DFT results

[r2SCAN] Mn4AlSnC2 (space group P-6m2): largest sphere-integrated spin magnetic moment = 2.54 Bohr magnetons, ΔE (lowest non-altermagnetic order minus lowest altermagnetic order) = -16 meV per magnetic atom
[r2SCAN] Zr2MnRu5Si2 (space group P4/mbm): largest sphere-integrated spin magnetic moment = 3.75 Bohr magnetons, mean spin-splitting energy over the uppermost 1 eV of the occupied bands = 0.016 eV, mean spin-splitting energy over the first 1 eV of the unoccupied bands = 0.013 eV, maximum spin polarisation of the current = 0.0 %, ΔE (lowest non-altermagnetic order minus lowest altermagnetic order) = 11 meV per magnetic atom
[r2SCAN] CaCrH5 (space group Pnma): largest sphere-integrated spin magnetic moment = 2.00 Bohr magnetons, ΔE (lowest non-altermagnetic order minus lowest altermagnetic order) = -109 meV per magnetic atom
[r2SCAN] Mg14VZn (space group Amm2): largest sphere-integrated spin magnetic moment = 2.98 Bohr magnetons
[r2SCAN] AgNpZrS4 (space group Imma): largest sphere-integrated spin magnetic moment = 3.52 Bohr magnetons, ΔE (lowest non-altermagnetic order minus lowest altermagnetic order) = -8.1 meV per magnetic atom
[r2SCAN] Mg2CrPd9 (space group P4/mmm): largest sphere-integrated spin magnetic moment = 3.40 Bohr magnetons
[r²SCAN+rVV10] Tl3UGe2Te6 (space group C2/m): largest sphere-integrated spin magnetic moment = 1.77 Bohr magnetons
[r2SCAN] ScHf2Mn9 (space group P1): largest sphere-integrated spin magnetic moment = 3.55 Bohr magnetons
[r²SCAN+rVV10] GdO(NO3) (space group Aem2): largest sphere-integrated spin magnetic moment = 6.84 Bohr magnetons, mean spin-splitting energy over the uppermost 1 eV of the occupied bands = 0.008 eV, mean spin-splitting energy over the first 1 eV of the unoccupied bands = 0.004 eV
[r²SCAN+U] LiSrNiF6 (space group P-31c): largest sphere-integrated spin magnetic moment = 2.24 Bohr magnetons
[r²SCAN+U] Sr3Mn2ZrO9 (space group P-3m1): largest sphere-integrated spin magnetic moment = 2.53 Bohr magnetons
[r2SCAN] Sc2Mn4Fe3C3 (space group C2/c): largest sphere-integrated spin magnetic moment = 2.93 Bohr magnetons, ΔE (lowest non-altermagnetic order minus lowest altermagnetic order) = -59 meV per magnetic atom
[r2SCAN] Ti4V (space group P-1): largest sphere-integrated spin magnetic moment = 1.59 Bohr magnetons
[r²SCAN+U] MnHfSnO6 (space group P42nm): largest sphere-integrated spin magnetic moment = 2.65 Bohr magnetons, ΔE (lowest non-altermagnetic order minus lowest altermagnetic order) = -5.9 meV per magnetic atom
[r2SCAN] Ti2AuZn (space group P4/mmm): largest sphere-integrated spin magnetic moment = 0.78 Bohr magnetons
[r2SCAN] TiVFe (space group Amm2): largest sphere-integrated spin magnetic moment = 2.15 Bohr magnetons
[r2SCAN] TiV5 (space group P-1): largest sphere-integrated spin magnetic moment = 0.78 Bohr magnetons
[r2SCAN] Gd3WB7 (space group Cmcm): largest sphere-integrated spin magnetic moment = 7.05 Bohr magnetons, ΔE (lowest non-altermagnetic order minus lowest altermagnetic order) = -26 meV per magnetic atom
[r2SCAN] Na3Sr2OsO6 (space group C2/m): largest sphere-integrated spin magnetic moment = 1.44 Bohr magnetons
[r²SCAN+U] MnFeSiO4 (space group Pnma): largest sphere-integrated spin magnetic moment = 4.25 Bohr magnetons, mean spin-splitting energy over the uppermost 1 eV of the occupied bands = 0.005 eV, mean spin-splitting energy over the first 1 eV of the unoccupied bands = 0.036 eV, ΔE (lowest non-altermagnetic order minus lowest altermagnetic order) = 1.5 meV per magnetic atom
[r2SCAN] Ce3Tl5 (space group Cmcm): largest sphere-integrated spin magnetic moment = 1.07 Bohr magnetons
[r2SCAN] Gd4GeO8 (space group Pnma): largest sphere-integrated spin magnetic moment = 6.86 Bohr magnetons, ΔE (lowest non-altermagnetic order minus lowest altermagnetic order) = -0.6 meV per magnetic atom
[r²SCAN+U] Sr2CrNpO6 (space group P-1): largest sphere-integrated spin magnetic moment = 2.42 Bohr magnetons
[r2SCAN] Hf2FeRu (space group P4/mmm): largest sphere-integrated spin magnetic moment = 1.17 Bohr magnetons